Simulation summary

OH-terminated monoclinic HfO2(-111) (2.3 terminal and 2.3 bridging OH nm⁻²), MoO2Cl2 adsorbed on a full inhibitor layer of butanethiol (bound by BuSH + OH* → C4H9S* + H2O; 3.8 per nm²), 1.31 nm² supercell / r2SCAN+rVV10 / shortest distance from the molecule's Cl to the surface's Hf 2.86 Å / shortest distance from the molecule's O to the surface's Hf 2.33 Å / closest approach of the molecule's Mo to any inhibitor S atom 2.43 Å / h(Mo) of the precursor above the uppermost heavy atom of the unperturbed layer -3.3 Å / net molecular charge in the adsorbed state (Bader partitioning) -0.40 e